Computed values

* KHS in #11, +2.4% biaxial strain in the (001) plane: r²SCAN+D3(BJ) energy relative to the unstrained cell 3.409 meV/atom, mean in-plane stress, positive in tension 0.946 GPa
* K₂NaInI₄ (potassium sodium indium iodide) in #10, +0.75% uniaxial strain along [010]: PET-OMAD-S (machine-learned potential) energy relative to the unstrained cell 0.083 meV/atom, uniaxial stress, positive in tension 0.087 GPa
* AgInTe₂ (silver indium telluride) in #122, -0.8% biaxial strain in the (100) plane: r²SCAN+SOC energy relative to the unstrained cell 0.555 meV/atom, mean in-plane stress, positive in tension -0.328 GPa
* wurtzite BeO, +2% biaxial strain in the (10-10) plane: WC energy relative to the unstrained cell 7.580 meV/atom, mean in-plane stress, positive in tension 9.169 GPa
* SeO₂ in #26, +3% uniaxial strain along [010]: r²SCAN+D3(BJ) energy relative to the unstrained cell 1.259 meV/atom, uniaxial stress, positive in tension 0.940 GPa
* full-Heusler Ba₂AuSb, +3% biaxial strain in the (001) plane: TM energy relative to the unstrained cell 13.73 meV/atom, mean in-plane stress, positive in tension 2.153 GPa
* half-Heusler TaPtGa, -1% uniaxial strain along [110]: PET-OMAD-S (machine-learned potential) energy relative to the unstrained cell 1.052 meV/atom, uniaxial stress, positive in tension -1.861 GPa
* Sn3Ge8Si in P3m1, +6.75% shear strain between [11-20] and [0001]: r2SCAN energy relative to the unstrained cell 12.58 meV/atom, shear stress 2.336 GPa
* alpha-As₂Te₃, -4.5% uniaxial strain along [001], other dimensions held: r²SCAN+D3(BJ) energy relative to the unstrained cell 9.133 meV/atom, uniaxial stress, positive in tension -2.336 GPa
* Pb₆CdSTe₆ in #160, +0.75% biaxial strain in the (0001) plane: MACE-MPA-0 (machine-learned potential) energy relative to the unstrained cell 0.680 meV/atom, mean in-plane stress, positive in tension 0.436 GPa
* InAl₂B₂As₅ in #160, +3.38% shear strain between [11-20] and [0001]: LDA energy relative to the unstrained cell 2.737 meV/atom, shear stress 1.311 GPa
* bcc Ta, +2.4% uniaxial strain along [111]: spline MEAM (force field) energy relative to the unstrained cell 7.801 meV/atom, uniaxial stress, positive in tension 5.474 GPa
* InGaNAs in #160, -3% biaxial strain in the (0001) plane, other dimensions held: r2SCAN energy relative to the unstrained cell 23.31 meV/atom, mean in-plane stress, positive in tension -6.995 GPa
* InGa₂AlAs₄ (indium gallium aluminum arsenide) in #38, -2% uniaxial strain along [100]: r2SCAN energy relative to the unstrained cell 3.342 meV/atom, uniaxial stress, positive in tension -2.240 GPa
* In2GaAl2N5 in R3m, +2% uniaxial strain along [1-100], other dimensions held: r2SCAN energy relative to the unstrained cell 4.634 meV/atom, uniaxial stress, positive in tension 5.812 GPa
* Rb₂AuCuSe₂ (rubidium gold copper selenide) in #12, +2% uniaxial strain along [001], other dimensions held: SevenNet-0 (machine-learned potential) energy relative to the unstrained cell 1.382 meV/atom, uniaxial stress, positive in tension 0.625 GPa
* Hf₂SnS₃Se₃ in #156, +1.5% biaxial strain in the (0001) plane: vdW-DF-C09 energy relative to the unstrained cell 4.796 meV/atom, mean in-plane stress, positive in tension 2.180 GPa
* CsRbGeCl₄ in #107, -1% uniaxial strain along [110]: TPSSh energy relative to the unstrained cell 0.527 meV/atom, uniaxial stress, positive in tension -0.220 GPa
* MgZnO₂ (magnesium zinc oxide) in #123, +1.5% uniaxial strain along [110]: PBEsol energy relative to the unstrained cell 1.183 meV/atom, uniaxial stress, positive in tension 2.742 GPa
* Ba2YZrO6 in C2/m, +1.2% biaxial strain in the (001) plane: MACE-MPA-0 (machine-learned potential) energy relative to the unstrained cell 2.280 meV/atom, mean in-plane stress, positive in tension 1.847 GPa
* Ge2Sn5Si in Cmm2, -3% biaxial strain in the (001) plane: SevenNet-0 (machine-learned potential) energy relative to the unstrained cell 12.80 meV/atom, mean in-plane stress, positive in tension -2.111 GPa
* AlBN₂ in #6, -0.75% biaxial strain in the (100) plane: r²SCAN+rVV10 energy relative to the unstrained cell 1.244 meV/atom, mean in-plane stress, positive in tension -2.497 GPa
* Cu2ZnSiS2Te2 in C2, +0.75% biaxial strain in the (001) plane: PBEsol energy relative to the unstrained cell 0.807 meV/atom, mean in-plane stress, positive in tension 0.801 GPa
* HfNb₂N (hafnium niobium nitride) in #129, +3% biaxial strain in the (001) plane: HSE06 energy relative to the unstrained cell 22.37 meV/atom, mean in-plane stress, positive in tension 7.981 GPa
* beta-MoB in #63, +1.6% biaxial strain in the (001) plane, other dimensions held: r2SCAN (remark: doubtful) energy relative to the unstrained cell 11.97 meV/atom
* In₄NSbPAs in #8, +0.75% uniaxial strain along [010]: PET-OMat-S+D3(BJ) (machine-learned potential) energy relative to the unstrained cell 0.166 meV/atom, uniaxial stress, positive in tension 0.294 GPa
* Ir₄PdAuZn₆ intermetallic in #139, -1% uniaxial strain along [001]: PET-MAD-S 1.6 (machine-learned potential) energy relative to the unstrained cell 0.592 meV/atom, uniaxial stress, positive in tension -1.418 GPa
* SnSiGe2 in Pmm2, -2.4% uniaxial strain along [100], other dimensions held: TPSS energy relative to the unstrained cell 5.041 meV/atom, uniaxial stress, positive in tension -2.831 GPa
* 3C-SiC, +2.25% shear strain between [110] and [001]: r2SCAN energy relative to the unstrained cell 4.262 meV/atom, shear stress 5.874 GPa
* ZnTaVO₆ (zinc tantalum vanadium oxide) in #1, +3% biaxial strain in the (001) plane: PBEsol energy relative to the unstrained cell 6.471 meV/atom, mean in-plane stress, positive in tension 2.316 GPa
* SiGe7 in P-4m2, -3% uniaxial strain along [110]: r2SCAN energy relative to the unstrained cell 6.808 meV/atom, uniaxial stress, positive in tension -3.169 GPa
* AgCu₂PS₄ in #31, +1.6% biaxial strain in the (001) plane, other dimensions held: PET-OMat-S (machine-learned potential) energy relative to the unstrained cell 4.586 meV/atom, mean in-plane stress, positive in tension 2.338 GPa